First-principles data

According to r2SCAN, the (105) surface of Y2Pd (I4/mmm) has a surface energy of 1.0 J/m2. According to HSE06, CsIn<sub>2</sub>Te<sub>4</sub> (No. 97) has a calculated band gap E<sub>g</sub> of 0.0 eV. At the r2SCAN level, a neutral nitrogen-site vacancy in distorted antiperovskite Ca<sub>3</sub>AsN (N-rich conditions) shows a formation energy E<sub>f</sub> of 3.7 eV. At the r2SCAN+rVV10 level, K<sub>2</sub>La<sub>2</sub>S<sub>3</sub> (No. 166) shows a cell volume per atom of 33 A^3/atom. According to r2SCAN, LiMgFe<sub>4</sub>As<sub>4</sub> (No. 99) has a ΔE<sub>f</sub> of -0.2 eV/atom. At the r2SCAN level, a neutral oxygen-site vacancy in Gd<sub>3</sub>Ga<sub>5</sub>O<sub>12</sub> garnet shows a M<sub>tot</sub>(with vacancy) − M<sub>tot</sub>(pristine) of 0.00 Bohr magnetons. At the r2SCAN level, Mg3Pd4Sb (Im-3m) shows a ΔE<sub>f</sub> of -0.7 eV/atom. According to r2SCAN, NbAu<sub>7</sub> (No. 225) has a cell volume per atom of 18 A^3/atom. According to HSE06, BaSr<sub>3</sub>Ga<sub>2</sub>Nb<sub>2</sub>O<sub>12</sub> (No. 129) has a calculated energy gap including spin-orbit interaction of 4.78 eV. According to r2SCAN, La<sub>7</sub>GaN<sub>4</sub> (No. 123) has a cell volume per atom of 23 A^3/atom. At the r2SCAN level, TiRe<sub>3</sub>N<sub>6</sub> (No. 193) (rich: N) shows a surface energy of the easiest face's energetically favored termination at the upper limit of the N chemical potential of 0.87 J/m2. According to r2SCAN, Ti<sub>4</sub>Os<sub>5</sub>Ge (No. 83) has a density of 13.98 g/cm^3, an energy above the lowest-energy combination of other phases of 22 meV/atom, an E<sub>coh</sub> of 6.97 eV/atom and a density of states at the Fermi level of 0.11 per eV per atom. At the HSE06 level, HgCdTe<sub>2</sub> (No. 160) shows a calculated band gap E<sub>g</sub> of 0.6 eV. According to OFR2, IrPd<sub>3</sub>Pt<sub>4</sub>Si<sub>4</sub> (No. 215) has a cell volume per atom of 15 A^3/atom. According to r2SCAN+rVV10, SrMgSbCl (No. 129) has a cell volume per atom of 28 A^3/atom. According to r2SCAN+rVV10, the (100) facet of RbSc<sub>3</sub>O<sub>5</sub> (No. 12) has a valence band maximum below the vacuum level of 4.7 eV.